Q: What does scalar-relativistic CCSD(T) give for an isolated pair of neutral Ni and Tc atoms (lowest electronic state found, spin-unrestricted) (remark: unlike r2SCAN's)?
A: The net number of unpaired spins (0.6 Å apart) is 1.

Q: What does RPBE at r2SCAN's lattice give for interstitial O in InGaZnO4 (P2/m) (Ga and Zn ordered in rows, charge -2, C1 symmetry, atom: the defect's O, with 1 Ga and 3 Zn as neighbours) (remark: the defect has a further local mode, which wasn't calculated; may depend on the cell's size and k-points)?
A: The single-atom (Einstein) wavenumber (stiffest axis, with all other atoms held) is 569 cm-1.

Task: estimate the r2SCAN+rVV10 result for the reaction O-H* + HfI4 → O-HfI3* + HI on beta-Si₃N₄ (0001) with 6.0 OH and 6.0 NH groups per nm² (slab cell with a surface area of 1.50 nm²) (remark: this method missed its lab check on barriers; a lower path may exist; the slab has a lower form).
Answer: transition-state energy (relative to the separated reactants) 0.11 eV

Q: What does transition-state theory with Eckart tunneling on PBE0-D3(BJ)//ωB97X-D3(BJ) give for the gas-phase reaction Ru(C2H5)Cp(CO)2 + SiCl(OSiH3)3 → RuCpCl(CO)2 + Si(OSiH3)3(CH2CH3) (second reactant: a molecular model of a chloride; surface modeled: silica) (remark: not checked against measurements)?
A: The log10 of the rate constant in cm³ molecule⁻¹ s⁻¹ (100 °C, high-pressure limit) is -41.0, the log10 of the rate constant in cm³ molecule⁻¹ s⁻¹ (200 °C, high-pressure limit) is -36.1, the log10 of the rate constant in cm³ molecule⁻¹ s⁻¹ (300 °C, high-pressure limit) is -32.9 and the log10 of the rate constant in cm³ molecule⁻¹ s⁻¹ (400 °C, high-pressure limit) is -30.6.